[DFT (PBE)] TiRu2IrO8 in P2/m, No. 10, +1.6% axial strain along [100] at fixed cross-section: mean distance to the nearest neighbour = 1.990 Å, shortest distance from Ru to its first shell of neighbours = 1.976 Å, longest distance from Ru to its first shell of neighbours = 2.004 Å